Computed values

HSE06+BSE gives tetragonal CdSiN₂ (space group #122) (under biaxial strain of -1.2% in the (001) plane) a refractive index at 589 nm with excitons of 2.371.
G0W0+BSE gives kyanite (Al₂SiO₅) (+3% strain applied along the [010] axis) a refractive index at 589 nm with excitons of 1.697. As measured, unstrained Al2SiO5 (kyanite, triclinic, P-1) has a refractive index of 1.722 (at 589 nm, single value for biaxial crystal).
HSE06+BSE gives orthorhombic ordered Mg₀.₅Zn₀.₅Se (space group #26) a refractive index at 589 nm with excitons of 2.642.
HSE06+BSE predicts that orthorhombic MgLa₂O₄ (space group #64) has a refractive index at 589 nm with excitons of 2.073.
HSE06+BSE predicts that zinc blende magnesium selenide (space group #216) (+2.25% [001]/[110] shear strain) has a refractive index at 589 nm with excitons of 2.460. In experiments on unstrained MgSe (phase not stated), the refractive index is 2.42 (at 589 nm).
G0W0+BSE gives tetragonal calcium plumbate (space group #139) a refractive index at 589 nm with excitons of 2.235.
G0W0+BSE predicts that rhombohedral ordered AlP₀.₅As₀.₅ (space group #160) has a refractive index at 589 nm with excitons of 3.185.
HSE06+BSE predicts that monoclinic LuBiH₂O₂S₂ (space group #6) (lattice parameters set to YLuH₂O₂S₂ values) has a refractive index at 589 nm with excitons of 3.024.
HSE06+BSE predicts that trigonal ordered BaCd₀.₅Zn₀.₅OS (space group #156) has a refractive index at 589 nm with excitons of 2.452.
HSE06+BSE predicts that orthorhombic ordered Mg₀.₅Zn₀.₅S (space group #26) (-1.2% strain applied along the [010] axis) has a refractive index at 589 nm with excitons of 2.403.
G0W0+BSE gives Na2ZnSnSe4 (space group I-42m) (at 4 GPa) a refractive index at 589 nm with excitons of 2.902.
HSE06+BSE gives tetragonal LaLuAl₂O₆ (space group #123) a refractive index at 589 nm with excitons of 2.165.
G0W0+BSE gives tetragonal mercurous iodide (space group #139) a refractive index at 589 nm with excitons of 3.153.
G0W0+BSE gives triclinic niobium pentoxide (space group #2) (at 12 GPa) a refractive index at 589 nm with excitons of 2.584. Measurements on Nb2O5 (B, C2/c) at ambient pressure find a refractive index of 2.64 (at 632.8 nm).
G0W0+BSE gives rhombohedral cadmium metasilicate (space group #148) a refractive index at 589 nm with excitons of 1.970. In the lab, CdSiO3 (orthorhombic) shows a refractive index of 1.739 (at 589 nm, single value listed).
HSE06+BSE predicts that triclinic ordered NaAl₀.₅Ga₀.₅S₀.₅Se₁.₅ (space group #1) (lattice parameters set to Cu₂AlGaSSe₃ values) has a refractive index at 589 nm with excitons of 2.635.
HSE06+BSE gives rhombohedral cadmium zirconate (space group #167) a refractive index at 589 nm with excitons of 2.261.
HSE06+BSE predicts that monoclinic yttrium disulfide (space group #12) (lattice parameters set to LuS₂ values) has a refractive index at 589 nm with excitons of 2.820.
HSE06+BSE gives trigonal Cd₄TaNbO₉ (space group #158) a refractive index at 589 nm with excitons of 2.194.
G0W0+BSE predicts that trigonal strontium chloride (space group #164) has a refractive index at 589 nm with excitons of 1.703. When SrCl2 (Fm-3m) is measured, the refractive index is 1.65 (at 589 nm).
HSE06+BSE predicts that rhombohedral MgLa₂GeO₆ (space group #148) (under biaxial strain of -3% in the (0001) plane) has a refractive index at 589 nm with excitons of 2.141.
HSE06+BSE gives tetragonal ordered Cs₀.₅Rb₀.₅HCl₂ (space group #97) (at 1.5 GPa) a refractive index at 589 nm with excitons of 1.782.
G0W0+BSE gives monoclinic PbH₄ (space group #15) a refractive index at 589 nm with excitons of 1.888.
HSE06+BSE gives rock salt aluminum nitride (-3% strain applied along the [110] axis) a refractive index at 589 nm with excitons of 2.348. When unstrained AlN (P63mc) is measured, the refractive index is 2.15 (at 413.3 nm).